Calculated properties

* 4H-SiC (P63mc), Be on Si's site, 4H polytype, charge -1, spin 1/2, on the hexagonal site of Si, about Cs symmetry, nucleus: C with 4 Si at 1.89 to 1.90 Å, 2.95 Å from the atom with the most spin, mean of 2 alike: r²SCAN on HSE06 geometries net spin on the atom (in its Voronoi cell) 0.051 electrons
* m-HfO₂, (Zr_Hf + Lu_Hf) complex, charge 0, spin 1/2, about C1 symmetry, nucleus: Hf with 7 O at 2.04 to 2.21 Å, 2.21 Å from the atom with the most spin: DD-PBE0 on HSE06 geometries net spin on the atom (in its Voronoi cell) -0.012 electrons
* Na-In co-doped wurtzite ZnO with 8.33% Na and 8.33% In on the cation sites, zero stress, one Zn₄₀Na₄In₄O₄₈ SQS supercell, coherent switching path through the planar layered-hexagonal structure: r²SCAN+rVV10 volume per cation site (at the transition state) 23.35 Å³, c/a ratio (at the transition state) 1.297, calculated band gap (at the transition state) 1.05 eV
* SiHCl₃ adsorbed on Si-terminated ZrSi₂(021) (c < a < b): detailed balance with unit sticking on rev-vdW-DF2 (remark: this method missed its lab check on binding energies) log10 of the desorption rate constant in s⁻¹ (200 °C) 12.3, log10 of the desorption rate constant in s⁻¹ (300 °C) 12.9, log10 of the desorption rate constant in s⁻¹ (400 °C) 13.2
* α-cristobalite SiO2(101) with 4.9 single silanols per nm², band of the O-H stretch of weakly hydrogen-bonded OH bonded to Si (the lower in wavenumber of 2 such; 4 modes per cell) at the reacting site after the step O-SiMe3* + BCl3 → O-BCl2* + SiMe3Cl (earlier: SiMe3(NMe2) binds at O-H and loses NMe2 as HNMe2), 1.6 nm² cell: PBEsol (remark: the product may have lower forms) mean length of the stretching bonds 0.979 Å
* bimolecular gas-phase exchange HfF₄ + BCl₃ → HfClF₃ + BCl₂F: PW6B95-D3(BJ)//ωB97X-D3(BJ) (remark: not checked against measurements) transition-state enthalpy at 298 K (relative to the separated reactants, singlet path, step 1 of 2) -10.0 kJ/mol
* Si3N4 on the polar faces of GaN, N atom (bonded to 3 Si at 1.71 to 1.80 Å; 0.0 Å from the defect's centre; 3.2 Å into the amorphous Si3N4 from the interface at the Ga face (0001) of GaN) at an N dangling bond (backed by two Si) (charge -1; 3.2 Å into the amorphous Si3N4 from the interface at the Ga face (0001) of GaN) in a stack: PBEsol ΔSCF on HSE06 geometries (remark: atoms' shifts narrowly missed their lab check; one small model of the interface; the defect has rebonded away from its first site) core-level N 1s binding-energy shift (relative to the same atom without the defect) -0.88 eV, initial-state part of the N 1s shift (relative to the same atom without the defect) -0.55 eV, final-state (screening) part of the N 1s shift (relative to the same atom without the defect) -0.33 eV
* hydroxylated α-Al₂O₃(0001) surface with 15.3 bridging OH groups per nm², band of the C-C stretch of CH bonded to two C and Hf (mixed with the bend of CH bonded to two C and Hf; C-C stretch of CH3 bonded to C; the 4th highest in wavenumber of 4 such; one mode per cell) at the reacting site after the step O-H* + Hf(MeCp)2Me(OMe) → O-Hf(MeCp)2(OMe)* + CH4, 1.4 nm² per periodic cell: rev-vdW-DF2 (remark: not checked against measurements; the product may have lower forms) infrared intensity (per cell, field normal to the surface) 0.1 km/mol
* cleavage of SiH₃Cl* into SiH₃* + Cl* on a Mo₃Si(110) slab terminated by Si and pre-covered by 3.7 N(CH₃)₂ per nm², slab cell with a surface area of 1.35 nm²: optB88-vdW//rev-vdW-DF2 (remark: the same calculation in rev-vdW-DF2 missed its lab check on clean surfaces' barriers; an adsorbed state may be short-lived; the layer rearranges into a higher form than its reference, and a lower one may exist; the search may have missed a lower arrangement of the layer) activation barrier from the adsorbed reactant 0.47 eV
* a-InGaZnO₄, nearest metal to an H on metal at interstitial H (charge -1): r²SCAN ΔSCF (remark: not checked against measurements; a learned potential made the glass; without the cell's charged background, about 0.2 eV higher per unit of positive charge; some sites include a lasting rearrangement of the glass; most sites probably have a lower form) core-level In 3d binding-energy shift (relative to its element's mean in the defect-free film, mean over 17 sites where that is In) -0.05 eV, core-level In 3d binding-energy shift (relative to its element's mean in the defect-free film, lowest of 17 sites where that is In) -0.51 eV, core-level In 3d binding-energy shift (relative to its element's mean in the defect-free film, highest of 17 sites where that is In) 0.24 eV, core-level In 3d binding-energy shift (relative to its element's mean in the defect-free film, mean over the 9 sites where it's bonded to 4 O and 1 H) 0.03 eV, core-level Zn 2p binding-energy shift (relative to its element's mean in the defect-free film, mean over 31 sites where that is Zn) -0.04 eV
* Si (No. 227), interstitial Au in the core of the full 60° dislocation, Burgers vector 1/2⟨110⟩, line along ⟨110⟩, glide plane (111), core structure: glide set, with a 5/7 ring and its core atoms paired along the line, one defect per 15.4 Å of line: HSE06 on r²SCAN geometries (remark: the same calculation in r2SCAN missed its lab check) binding energy to the dislocation (positive if they attract, Fermi level 0.23 eV above the valence band) 1.88 eV, binding energy to the dislocation (positive if they attract, Fermi level 0.73 eV above the valence band) 2.14 eV
* CO* → C* + O* on Si-terminated NiSi₂(111) with 15.6 Si/nm² preadsorbed, slab cell with a surface area of 1.15 nm²: harmonic transition-state theory on RPBE//rev-vdW-DF2 (remark: the barrier may be too high, as the path starts above the reactants' lowest state; the surface itself rearranges) log10 of the forward rate constant in s⁻¹ (200 °C) -6.7, log10 of the forward rate constant in s⁻¹ (300 °C) -3.9, log10 of the forward rate constant in s⁻¹ (400 °C) -2.0, log10 of the reaction probability per collision from the gas (300 °C) -18.7
* clean GaAs(110) surface after uptake of 5.9 Br atoms/nm², removal of one surface atom as GaBr(g), 1.35 nm² slab cell: rev-vdW-DF2//r²SCAN+rVV10 (remark: not checked against measurements; a rebuilt layer, which a real surface needn't reach; an upper bound) removal energy (at the easiest site found, with any ligands taken from the surface) 1.91 eV
* Nb_Ta substitutional defect in amorphous Ta₃₉Al₁₄N₄₇, average over sites: PBEsol on r²SCAN geometries (remark: not checked against measurements; a learned potential made the glass) substitution energy (against bulk Nb and bulk Ta) -0.04 eV
* gaseous SbOCl, name: chlorooxoantimony: binary-encounter-Bethe (BEB) theory on G0W0 levels//ωB97X-D3(BJ) (remark: not checked against measurements) electron energy at the peak of the ionization cross section 70 eV
* interstitial metal atom, Hf, in a-SiN:H with hydrogen concentration of 20 at.%, mean of per-cell minimum-energy sites: HSE06 on r²SCAN geometries (remark: not checked against measurements; the glass is a bond-switching model) transition level above valence band (+4/+2) 1.03 eV, transition level above valence band (+2/0) 1.99 eV
* adsorbed CH₂CCH on Ir(100): rev-vdW-DF2 (remark: this method missed its lab check) formation energy (against CH4(g) and H2(g)) 1.62 eV
* SiCl* on Rh(100), slab cell with a surface area of 1.16 nm²: optB88-vdW//rev-vdW-DF2 (remark: a forced packing, past saturation) mean formation energy per adsorbate (12.0 per nm², against SiH4(g), HCl(g) and H2(g)) -2.25 eV, mean formation energy per adsorbate (13.8 per nm², against SiH4(g), HCl(g) and H2(g)) -1.51 eV
* vacancy-compensated Ba-doped Pca2₁ Hf₀.₅Zr₀.₅O₂, Ba on 3.12% of cation sites and vacancies on 1.56% of O sites, epitaxially strained to the (001) plane of the polar phase at +2% biaxial strain, in its own lowest-energy orientation, single Zr₁₆Hf₁₅BaO₆₃ SQS: HSE06 on r²SCAN+rVV10 geometries (remark: not checked against measurements) highest filled level relative to the polar Pca21 film's (aligned at the anions) -0.10 eV, lowest empty level relative to the polar Pca21 film's (aligned at the anions) 0.11 eV
* a-InGaO (In:Ga = 3:1), O atom (bonded to 2 In and 1 Ga; 3.63 Å from the defect) at interstitial H (charge +1; as a hydroxyl; nearest metals Ga at 2.4 Å, In at 2.6 Å, In at 2.7 Å, In at 2.9 Å and In at 3.1 Å): HSE06 on r²SCAN geometries (remark: such values missed their lab check; a learned potential made the glass) quadrupole coupling C_Q of ¹⁷O 6.11 MHz
* a-InGaO (In:Ga = 2:1), O atom (bonded to 4 In; 3.87 Å from the defect) at an O vacancy (charge 0; the missing O was bonded to 2 In and 1 Ga; nearest metals In at 1.6 Å, Ga at 1.7 Å, In at 2.6 Å, In at 3.3 Å and In at 3.6 Å): r2SCAN (remark: not checked against measurements; a learned potential made the glass; with the core hole its sign may differ) initial-state O 1s binding-energy shift (relative to its element's mean in the defect-free film) -0.01 eV, initial-state O 1s binding-energy shift (relative to the same atom without the defect) -0.06 eV
* the aqueous cleavage of the Si-N bond of Si(NH2)2(OH)-NH2 (a cluster model of silicon nitride) by HO2⁻ (keeping its O-O bond), 3 further explicit waters, etchant at 1 mol/L, associative path: B3LYP-D4/C-PCM (remark: this method missed its lab check; ωB97M-V's Si-N barriers are far below those from measured etch rates) Gibbs energy rise at 25 °C (between the two points that set ωB97M-V's barrier) 41.8 kJ/mol
* monoclinic ZrO₂ (No. 14), (Ta_Zr + Ca_Zr) complex, charge 0, spin 1/2, about C1 symmetry, nucleus: Ca with 7 O at 2.25 to 2.41 Å, part of the defect, 2.28 Å from the atom with the most spin: HSE06 (remark: this charge is never the stable one) quadrupole coupling eQVzz/h of ⁴³Ca 1.55 MHz, field-gradient asymmetry η 0.50, net spin on the atom (in its Voronoi cell) -0.002 electrons, net s spin on the atom (in its PAW sphere) -0.001 electrons, net d spin on the atom (in its PAW sphere) -0.002 electrons
* a-GaZnO (Ga:Zn = 1:1), H atom (neighbours Ga at 1.77 Å (which has 4 O), Ga at 1.77 Å (3 O); nearest O at 2.50 and 2.52 Å) at an O vacancy holding two H (charge +2; as one H on metal and a hydroxyl; the missing O was bonded to 2 Ga and 1 Zn; nearest metals Ga at 1.7 Å, Ga at 1.9 Å, Zn at 2.3 Å, Zn at 2.7 Å and Ga at 3.4 Å): LAK on r²SCAN geometries (remark: such values missed their lab check, which had only other elements; a learned potential made the glass) quadrupole coupling C_Q of ²H 0.074 MHz, field-gradient asymmetry η 0.11
* HfZrO₄ (No. 4), Li_Zr, chemically ordered alloy: DD-RSH-CAM distance from the Li atom to its nearest neighbour, O (charge +2) 1.91 Å, displacement of the Li atom from the lattice site (charge +2) 0.68 Å, distance from the Li atom to its nearest neighbour, O (charge +1) 1.95 Å, displacement of the Li atom from the lattice site (charge +1) 0.48 Å, distance from the Li atom to its nearest neighbour, O (charge -1) 1.95 Å, displacement of the Li atom from the lattice site (charge -1) 0.33 Å
* a-In–Ga–Zn–O with cation ratio In:Ga:Zn = 2:3:1, O atom (neighbours Ga at 1.91 Å (which has 4 O), Ga at 2.12 Å (4 O), In at 2.15 Å (5 O), In at 2.57 Å (6 O); 2.4 Å from the defect) at an O vacancy (charge 0; the missing O was bonded to 2 In and 2 Ga; nearest metals In at 1.9 Å, Ga at 1.9 Å, Ga at 2.4 Å, In at 2.4 Å and In at 3.6 Å): r²SCAN with a full core hole (remark: such values missed their lab check; a learned potential made the glass) shift of the onset of the O K-edge absorption (relative to the same atom without the defect) -0.39 eV, shift of the centroid of the O K-edge absorption (relative to the same atom without the defect) -0.44 eV
* ZrO₂ in the monoclinic P21/c structure with 3.12% O-site vacancies, uncompensated, pseudomorphic to the polar phase's (001) plane biaxially strained by -2%, adopting its own minimum-energy orientation, Zr₃₂O₆₂ cell: HSE06 on r²SCAN+rVV10 geometries (remark: not checked against measurements) energy relative to the polar Pca21 film -43.4 meV per formula unit
* (0001) surface of β-Si₃N₄ bearing 6.0 NH₂ and 6.0 NH per square nanometer, band of the C-C stretch of CH2 bonded to C and Si (mixed with the rock of CH3 bonded to C; C-C stretch of CH3 bonded to C; the lower in wavenumber of 2 such; one mode per cell) at the reacting site after the step N-H* + Si(nPr)Cl3 → N-Si(nPr)Cl2* + HCl, 1.5 nm² per periodic cell: PBEsol (remark: the product may have lower forms) mean length of the stretching bonds 1.525 Å
* a-GaZnO (Ga:Zn = 1:5), O atom (of a hydroxyl; neighbours Ga at 1.90 Å (which has 4 O), Zn at 2.19 Å (4 O), Zn at 2.41 Å (4 O); H at 0.991 Å; 0.99 Å from the defect) at interstitial H (charge +1; as a hydroxyl; nearest metals Zn at 2.4 Å, Ga at 2.5 Å, Zn at 2.6 Å, Zn at 2.6 Å and Zn at 2.8 Å): r²SCAN with a full core hole (remark: such values missed their lab check; a learned potential made the glass; includes a lasting rearrangement of the glass) shift of the onset of the O K-edge absorption (relative to the same atom without the defect) 1.00 eV, shift of the centroid of the O K-edge absorption (relative to the same atom without the defect) 0.98 eV
* CoPtO2 (R-3m), averaged over orientations, single crystal with fully diffuse surfaces: RPBE + a Boltzmann size-effect model (remark: not checked against measurements; its bulk resistivity comes from a calculation that missed its lab check) square-wire resistivity at 295 K (5 nm wide) 3020 μΩ cm, square-wire resistivity at 295 K (10 nm wide) 1770 μΩ cm, square-wire resistivity at 295 K (20 nm wide) 1100 μΩ cm, square-wire resistivity at 295 K (50 nm wide) 677 μΩ cm
* Ge–Si bond cleavage in Ge(SiH₃)₂(OH)-SiH₃ (a cluster model of SiGe) by aqueous F⁻ in the presence of NH₄⁺, direct reaction with 1 M pre-associated etchant without forming an adduct, 3 extra explicit solvent waters: LC-ωPBE-D3(BJ)/SMD//B3LYP-D4 (remark: this method missed its lab check; the change with temperature is unreliable; rough, as its top isn't a saddle; ωB97M-V's barriers for Ge and SiGe are far above those from measured etch rates) log10 of the Eyring rate per bond in s⁻¹ (80 °C, 1 mol/L of preassociated etchant) -12.7
* cubic Y₂O₃, (Oᵢ + Al_Y) complex, charge +1, spin 1/2, on the Y site with 6 O at a mean 2.28 Å, about C1 symmetry, nucleus: O with 1 O at 1.44 Å, 1 Al at 1.92 Å and 2 Y at 2.51 to 2.67 Å, part of the defect, 2.52 Å from the atom with the most spin: r²SCAN on HSE06 geometries (remark: this charge is never the stable one; in a test radical the isotropic part was over 25% off the all-electron value) isotropic ¹⁷O hyperfine coupling a -28.1 MHz, axial ¹⁷O hyperfine coupling b (A∥ = a + 2b) -28.5 MHz